Calculated properties

formula & symmetry & theory & B$_0$ [GPa] \\
\hline
ordered In$_{0.75}$Al$_{0.25}$As$_{0.25}$P$_{0.5}$Sb$_{0.25}$ & No. 46 & PET-MAD-S 1.6 (machine-learned potential) & 59 \\
ordered InSb$_{0.1}$P$_{0.3}$As$_{0.6}$ & No. 1 & PET-MAD-S 1.6 (machine-learned potential) & 57 \\